[SevenNet-l3i5 (machine-learned potential)] SrCaLaFe3O9 [P3m1]: maximum phonon frequency at Γ (simulation cell) = 503.4 cm^-1
[SevenNet-0 (machine-learned potential)] IrNiCuAlGa₂ [I4mm, no. 107] (remark: doubtful: it relaxed to a cell whose proportions differ from the given one's by over 8%): maximum phonon frequency at Γ (simulation cell) = 314.8 cm^-1, formation energy referenced to the P4mm phases of IrNiCuAl₃ and IrNiCuGa₃ = 9.015 meV per atom
[PET-OMat-S (machine-learned potential)] Mg2Pb3Se3TeS [Imm2]: maximum phonon frequency at Γ (simulation cell) = 255.8 cm^-1
[BEEF-vdW] BiSbSSe₂ [Pm, no. 6]: maximum phonon frequency at Γ (simulation cell) = 239.2 cm^-1, formation energy referenced to the R3m phases of Sb₂SSe₂ and Bi₂SSe₂ = 0.632 meV per atom
[DFT (r2SCAN)] LaAlPb2 [P-3m1]: maximum phonon frequency at Γ (simulation cell) = 220.9 cm^-1
[PET-OMAD-S (machine-learned potential)] Al₅AsTeSe₃ [Imm2, no. 44]: maximum phonon frequency at Γ (simulation cell) = 273.0 cm^-1
[DFT-PBEsol] MoWO₆ (molybdenum tungsten oxide) [P4mm, no. 99]: maximum phonon frequency at Γ (simulation cell) = 1009 cm^-1
[PET-OMAD-S (machine-learned potential)] Ga₂Sc₃AlN₄P₂ [Cm, no. 8]: maximum phonon frequency at Γ (simulation cell) = 695.3 cm^-1
[GFN1-xTB (tight binding)] Cu₂ICl [P4̄m2, no. 115]: maximum phonon frequency at Γ (simulation cell) = 223.1 cm^-1
[DFT-PBEsol] HfS₃ (hafnium sulfide), sheet: maximum phonon frequency at Γ (simulation cell) = 501.8 cm^-1
[PET-OMat-S (machine-learned potential)] Mn₂NiPtS₄O₁₆ [C2/m, no. 12]: maximum phonon frequency at Γ (simulation cell) = 1167 cm^-1
[PET-OMat-S (machine-learned potential)] Hf-Ta-Mo-Nb compound Hf₄Ta₃MoNb₄ [I4mm, no. 107]: maximum phonon frequency at Γ (simulation cell) = 190.3 cm^-1, formation energy referenced to the P4/nmm phases of HfTaNb and HfMoNb = 11.68 meV per atom